{"compound": "α-gallium mononitride", "system": "Be(i)–Fe(Ga) complex, charge +1, spin 2, about Cs symmetry, nucleus: Ga with 4 N at 1.88 to 2.02 Å and 1 Be at 2.27 Å, 3.6 Å from the atom with the most spin, mean of 2 alike", "method": "PBEsol on HSE06 geometries", "⁶⁹Ga quadrupolar coupling constant C_Q [MHz]": 34.7, "integrated spin magnetization in the atom's Voronoi volume [electrons]": 0.007}